Compound  Space group  System  experiment  Method  Vacuum work function [eV]
K4La10Te11  P-3m1  (0001) surface  -  r2SCAN+rVV10  2.4
La3Si2  R-3  (11-20) surface  -  DFT (r2SCAN)  2.5
Ti2HfSbN2  P6_3/mmc, #194  (10-10) facet  -  DFT (PBEsol)  3.6
GaZrGe2  Cmcm, #63  (021) facet  -  DFT (r2SCAN)  4.3
Pt4Re3  P6_3/m, #176  (41-50) facet  -  DFT (r2SCAN)  4.7
Al4Ba  I4/mmm, #139  (112) facet  -  DFT (r2SCAN)  3.5
PtSbAs  Pnma, #62  (112) facet  -  DFT (r2SCAN)  4.8
AlNi5Si  P4/mmm, #123  (102) facet  -  DFT (r2SCAN)  4.6
Sc6Se5S  C2/m  (131) surface  -  DFT (r2SCAN)  2.9
NiAgO2  Pmmn, #59  (102) facet  -  DFT (r2SCAN)  4.9
Al3Pd  Cmcm, #63  (110) facet  -  DFT (r2SCAN)  4.2
ThYSi2  P2_1/m, #11  (010) facet  -  DFT (r2SCAN)  3.1
Co2BaP4  I4/mmm, #139  (100) facet  -  DFT (r2SCAN)  4.0
Pd3PtInAl  Pmn21  (010) surface  -  r2SCAN+rVV10  4.4
Ga2Ru5Hf2  P-3m1, #164  (0001) facet  -  DFT (r2SCAN)  4.8
TcN  Pm-3m, #221  (310) facet  -  DFT (r2SCAN)  4.5
Au2Ta  Immm, #71  (101) facet  -  DFT (r2SCAN)  5.0
YGeTe  P4/nmm  (001) surface  -  optB86b-vdW  5.5
SnHfRh2  I4/mmm, #139  (100) facet  -  DFT (r2SCAN)  4.2
Nb2Hf4Ba7O19  I4/mmm, #139  (001) facet  -  DFT (r2SCAN)  1.3
Pt4Ge  I4/m  (121) surface  -  DFT (r2SCAN)  5.4
AlCoMo4Ti2  R-3m, #166  (11-20) facet  -  DFT (r2SCAN)  4.6
PbPd2Sm  P6_3/mmc, #194  (21-30) facet  -  DFT (r2SCAN)  3.8
hcp Fe  P6_3/mmc, #194  (10-10) facet  Fe (Im-3m): work function 4.5 eV (approximate value)  DFT (r2SCAN)  5.1